DFT results

DFT (PBEsol) predicts that CuO2 (space group Fd-3m) (remark: doubtful: the average over energy may be far from the value at the Fermi level itself, and can even change the other way) has a spin polarisation of the electronic states near the Fermi level of 59.66 %. MACE-MPA-0 (machine-learned potential) predicts that Mg4SSeTe2 (space group R3m, rhombohedral) has a Hill-averaged shear modulus GH of 15.70 GPa, a polycrystalline Young's modulus (Hill) of 42.26 GPa, a C11 of 69.96 GPa, a C12 of 34.59 GPa, a C13 of 30.33 GPa and a C33 of 81.69 GPa. r²SCAN+rVV10 gives CrO3 (chromium trioxide) (space group Ama2, orthorhombic) ((001) biaxial strain, ε∥ = -3.6%, ε⊥ = 0) a hole effective mass mh* harmonically averaged over directions of 2.047 m₀, an energy relative to the unstrained structure of 9.643 meV atom⁻¹ and an average of the two in-plane principal stresses (tension taken as positive) of -3.450 GPa. DFT (PBE) predicts that Sc2GeSiO7 (space group Cm, monoclinic) (lattice parameters set to In2GeSiO7 values) has a ⟨dNN⟩ of 1.784 Å and an average distance from the Sc site to its 6 nearest neighbors of 2.185 Å.